DFT results

Task: estimate the r²SCAN+U shifted to the HSE06 gap result for Ba2Fe6O11 [No. 58].
Answer: refractive index in the long-wavelength limit 2.04, high-frequency relative permittivity 4.14, index of refraction n for 589 nm light 2.11, static electronic birefringence 0.014, birefringence at 589 nm 0.021 and Abbe value 17

Q: What does r²SCAN+rVV10 shifted to the HSE06 gap give for Rb2Pu2ZrTe6 [No. 12]?
A: The refractive index in the long-wavelength limit is 2.64, the high-frequency relative permittivity is 6.95, the index of refraction n for 589 nm light is 3.35, the static electronic birefringence is 0.435, the birefringence at 589 nm is 1.153 and the direct optical absorption onset E_onset at 1 μm⁻¹ is 1.78 eV.